Computed values

SevenNet-0 (machine-learned potential) run on HfZr2N3 (space group P-3m1) finished: lowest optical phonon frequency at Γ (imaginary shown as negative) = 96.30 cm^-1